Within mBEEF, diyttrium tricarbide (space group I-43d) (uniaxial strain ∥ [110]: -3%) is found to have a near-Fermi-level density of states (DOS, window half-width ≈ 0.4 eV) of 0.278 states/eV per atom, a strain energy of 1.340 meV per atom and a uniaxial stress (tension positive) of -4.172 GPa. NbPdSi (space group Pnma) (uniaxial strain ∥ [100]: +1%) was studied in DFT (r2SCAN), where its near-Fermi-level density of states (DOS, window half-width ≈ 0.4 eV) equals 0.523 states/eV per atom, its strain energy equals 0.892 meV per atom and its uniaxial stress (tension positive) equals 1.881 GPa. Within SOGGA, BaCa2Ag3O6 (space group C2/m) (in the BaSr2Ag3O6 lattice) is found to have a near-Fermi-level density of states (DOS, window half-width ≈ 0.4 eV) of 0.174 states/eV per atom. Within DFT (LDA), Sr2Ca2Si3GeN4 (space group Pm) is found to have a near-Fermi-level density of states (DOS, window half-width ≈ 0.4 eV) of 0.195 states/eV per atom. ZrV3S5Te3 (space group P3m1) (in the ZrMo3S5Te3 lattice) was studied in SCAN+rVV10, where its near-Fermi-level density of states (DOS, window half-width ≈ 0.4 eV) equals 0.376 states/eV per atom, its electron spin polarization in an energy window around EF equals 14.38 % and its maximum local spin moment equals 1.220 μB. Within DFT (r2SCAN), Co3AuIn5Sn3 (space group Cm) is found to have a near-Fermi-level density of states (DOS, window half-width ≈ 0.4 eV) of 0.617 states/eV per atom. Within r2SCAN-L, TaMoS2Te2 (space group P3m1) is found to have a near-Fermi-level density of states (DOS, window half-width ≈ 0.4 eV) of 0.504 states/eV per atom. Within DFT (PBEsol), CaLa3Rh2Si2 (space group P1) is found to have a near-Fermi-level density of states (DOS, window half-width ≈ 0.4 eV) of 0.741 states/eV per atom. Within hybrid DFT (HSE06), URh2Ge2 (space group I4/mmm) is found to have a near-Fermi-level density of states (DOS, window half-width ≈ 0.4 eV) of 0.374 states/eV per atom and a maximum local spin moment of 2.630 μB. Hf4MoGa (space group P4/mcc) was studied in OFR2, where its near-Fermi-level density of states (DOS, window half-width ≈ 0.4 eV) equals 0.932 states/eV per atom. Within DFT (r2SCAN), BaPdAgBiSb (space group Pma2) is found to have a near-Fermi-level density of states (DOS, window half-width ≈ 0.4 eV) of 0.394 states/eV per atom. HfZr3Se6Te2 (space group P3m1) (at p = 1.5 GPa) was studied in HSE06+D3(BJ), where its near-Fermi-level density of states (DOS, window half-width ≈ 0.4 eV) equals 0.128 states/eV per atom.